compound & space group & system & functional & remark & result \\
\hline
MgPd2Ga & Fm-3m & (110) surface, 6.5 Å film & r2SCAN+rVV10 & - & computed band-gap energy 0.00 eV \\
ordered Hg0.4Zn0.6S & Cm & Al_Zn (site 3 of 3), 1 in 9 & HSE06 hybrid DFT & - & computed widest band gap in the vicinity of the Fermi level 1.632 eV; computed energy gap between occupied and unoccupied states 0.000 eV \\
LaRhPdSi2 & I-4m2 & neutral Si interstitial, 25-atom cell, from the pure elements & PET-MAD-S 1.6 (machine-learned potential) & - & formation energy 2.46 eV \\
GeSe2 & Fdd2 & W_Ge (site 1 of 2), 1 in 12 & DFT-LDA & doubtful: it includes the strain energy of another functional's geometry & substitution energy E_sub 1.28 eV \\
AuGaS2 & Cc & (010) surface, 12.6 Å film & PET-MAD-S 1.6+D3(BJ) (machine-learned potential) & - & γ_surf 0.50 J/m2 \\
HfZrSn & P4/nmm & - & r2SCAN meta-GGA & - & lattice parameter a 4.147 angstrom; lattice parameter c 7.914 angstrom \\
WPt14Pd & P4/mmm & neutral Va_Pt (site 5 of 5), 32-atom cell, from the pure elements & BEEF-vdW & doubtful: it includes the strain energy of another functional's geometry & formation energy 0.79 eV \\
PuAl3 & Pm-3m & neutral Pu-on-Al antisite, 32-atom cell & GGA-PBEsol & not the ground state & electronic DOS in a window of about ±0.4 eV centered on the Fermi energy 1.629 states/eV per atom; spin polarisation of the electronic states near the Fermi level 67.82 %; net magnetic moment of the simulation cell (spin only) 48.46 μ_B; maximum site-projected spin moment 4.750 μ_B \\
SrHfCu4Al2 & P-6m2 & neutral Sr interstitial, 32-atom cell, from the pure elements & HSE06 hybrid DFT & doubtful: it includes the strain energy of another functional's geometry & formation energy 2.60 eV \\
Pt4Ni(110) surface & I4/m & 8.6 Å film & HSE06 hybrid DFT & doubtful & WF 5.31 eV \\
V2SnO6(11-20) surface & P-31m & 9.7 Å film & GGA-PBEsol & - & computed band-gap energy 0.00 eV \\
Ir5Pd & P-3m1 & Pt substituting for Pd, 11.1% Pt & r2SCAN meta-GGA & - & lattice parameter a 2.729 angstrom; lattice parameter c 13.38 angstrom; average distance from the dopant site to its 12 nearest neighbors 2.749 angstrom; relative change in mean atomic volume 0.033 % \\
In2GaTe2Se & I4mm & - & HISS & - & computed band-gap energy 0.00 eV \\
La2OS2 & - & (010) film, about 8 Å thick (on the ordered crystal's own axes), with Se for the outermost S & r2SCAN meta-GGA & - & ionisation energy 4.86 eV \\
Mn5Si3-type Zr5Si3 & - & Ru_Zr (8-fold site), 10% Ru & r2SCAN meta-GGA & - & lattice parameter a 7.910 angstrom; lattice parameter c 5.448 angstrom; average distance from the dopant site to its 8 nearest neighbors 2.711 angstrom; relative change in mean atomic volume -4.299 % \\
chalcopyrite CuAlS2 & - & W_Al, 1 in 8 & r2SCAN0 & - & computed energy gap between occupied and unoccupied states 2.143 eV; net magnetic moment of the simulation cell (spin only) 1 μ_B; maximum site-projected spin moment 0.615 μ_B \\
Zr2C & - & (001) surface slab, about 9 Å thick & vdW-DF3-opt1 & - & electronic DOS in a window of about ±0.2 eV centered on the Fermi energy 0.653 states/eV per atom \\
Sc6Si2C & Fm-3m & (111) surface, 10.0 Å film & r2SCAN meta-GGA & - & electronic DOS in a window of about ±0.2 eV centered on the Fermi energy 1.034 states/eV per atom \\
chalcopyrite AgGaS2 & I-42d & Ge substituting for Ag, 1 in 8 & PBEsol+D3 & doubtful: it includes the strain energy of another functional's geometry & substitution energy E_sub 2.01 eV \\
KCuTe(11-20) surface & P-6m2 & 11.0 Å film & HSE06 hybrid DFT & - & nearest-neighbor distance averaged over all atoms 2.784 angstrom; film thickness t from the outermost nuclear positions 9.258 angstrom; separation of the closest pair of atoms 2.430 angstrom \\
Pt5NiAl9 & P3m1 & neutral Va_Al (site 4 of 9), 45-atom cell, from the pure elements & HSE06 hybrid DFT & doubtful: it includes the strain energy of another functional's geometry & formation energy 2.65 eV \\
Co2ZnSn4(10-11) surface & R-3m & 10.8 Å film & GGA-PBEsol & - & electronic DOS in a window of about ±0.2 eV centered on the Fermi energy 0.725 states/eV per atom \\
Zr5C3Sn2 & C2/m & S_C (site 2 of 2), 1 in 9 & HSE06 hybrid DFT & - & electronic DOS in a window of about ±0.4 eV centered on the Fermi energy 0.317 states/eV per atom \\
Pd3AuZn(001) surface & C2/c & 6.8 Å film & r2SCAN meta-GGA & - & γ_surf 1.27 J/m2 \\
In2PSb & P21/m & (010) surface, 11.0 Å film & WC & - & electronic DOS in a window of about ±0.2 eV centered on the Fermi energy 0.417 states/eV per atom \\
Cd6SSe5(10-10) surface & P31m & 19.2 Å film & GGA-PBEsol & - & computed direct band gap 1.083 eV \\
Co4Pt5Ni & P4/mmm & - & HSE06 hybrid DFT & - & computed band-gap energy 0.00 eV \\
Au6AgSn8(10-11) surface & R-3 & 13.1 Å film & r2SCAN meta-GGA & doubtful & electronic DOS in a window of about ±0.2 eV centered on the Fermi energy 0.358 states/eV per atom \\
NiV2O6 & C2/c & neutral Va_V, 36-atom cell & DD-r2SCANH & - & computed widest band gap in the vicinity of the Fermi level 2.129 eV; computed energy gap between occupied and unoccupied states 2.129 eV; net magnetic moment of the simulation cell (spin only) 9 μ_B; maximum site-projected spin moment 1.920 μ_B \\
Ti4WC4N & R-3m & O substituting for N, 1 in 4 & r2SCAN meta-GGA & - & electronic DOS in a window of about ±0.4 eV centered on the Fermi energy 0.330 states/eV per atom \\
CrCo3(0001) surface & P6_3/mmc & 5.9 Å film & MACE-MPA-0 (machine-learned potential) & - & γ_surf 2.34 J/m2 \\
Nb4CoIr3Pb4 & P-43m & - & HSE06 hybrid DFT & - & computed band-gap energy 1.49 eV \\